First-principles data

Within DFT (r2SCAN), Fe6AlGe (#123) is found to have a magnetic moment per atom of 1.38 μB per atom.

Within DFT (r2SCAN), Na5BiO5 (C2/m) is found to have a magnetic moment per atom of 0.00 μB per atom.

2H-lanthanum dibromide was studied in r2SCAN+rVV10 (remark: the magnetic order is undecided), where its magnetic moment per atom equals 0.00 μB per atom.

Within DFT (r2SCAN), Mn6AgGeN2 (P4/mmm) is found to have a magnetic moment per atom of 0.00 μB per atom.

Zr36TaGe17N18 (#187) was studied in DFT (PBEsol), where its magnetic moment per atom equals 0.00 μB per atom.

YMn2O5 (Pbam) was studied in DFT (r2SCAN), where its magnetic moment per atom equals 0.00 μB per atom.

cobalt orthosilicate (Co2SiO4) (#227) was studied in hybrid DFT (HSE06) (remark: the magnetic order is undecided), where its magnetic moment per atom equals 0.86 μB per atom.

Mg4HgCd11Te16 (I-42m) was studied in HSEsol, where its magnetic moment per atom equals 0.00 μB per atom.

NaAs (P212121) was studied in DFT (r2SCAN), where its magnetic moment per atom equals 0.00 μB per atom.

Within DFT (r2SCAN), titanium monosilicide (TiSi) (#225) is found to have a magnetic moment per atom of 0.00 μB per atom.

Within r2SCAN+rVV10, Al4CON2 (#121) is found to have a magnetic moment per atom of 0.00 μB per atom.

tetragonal gadolinium dicarbide was studied in DFT (r2SCAN), where its magnetic moment per atom equals 0.00 μB per atom.

Within r2SCAN0, rock-salt CaO (Fm-3m) is found to have a magnetic moment per atom of 0.00 μB per atom.

Within DFT (r2SCAN), CsTaN2 (#122) is found to have a magnetic moment per atom of 0.00 μB per atom.

CrP2Se6 (#146) was studied in r2SCAN+rVV10, where its magnetic moment per atom equals 0.22 μB per atom.

Within DFT (r2SCAN), B2 AuCd (Pm-3m) is found to have a magnetic moment per atom of 0.00 μB per atom.